First-principles data

ordered In0.375Al0.625N (Cm), neutral In-site vacancy (site 3 of 3), periodic cell with 48 atoms; DFT-PBEsol; net spin moment of the cell 3 μB; largest spin moment on one atom 0.500 μB
tantalum germanide Ta10Ge7 (P-31m), Sn-for-Ge substitution (6-fold site), site fraction 1/14; DFT (r2SCAN); lattice constant a 7.774 Å; lattice constant c 5.442 Å; mean distance from the doped site to its 6 nearest neighbours 2.660 Å; change in volume per atom 1.583 %
intermetallic ScHf2Zr4Ti (P4/mmm), vanadium-for-Ti substitution, site fraction 1/4; hybrid DFT (HSE06); density of states within about 0.4 eV of the Fermi level 1.007 states/eV per atom; largest spin moment on one atom 2.661 μB
YCuO3 (Pbcm); DFT-PBEsol; lowest optical phonon at the zone centre (negative if imaginary) 83.26 cm⁻¹